monoclinic Ga₃Al₃As₅P in Cm; AM05 (remark: doubtful: it includes the strain energy of another functional's geometry); energy of mixing from GaAlAs2 and GaAlP2 in the P1 structure: 5.945 meV/atom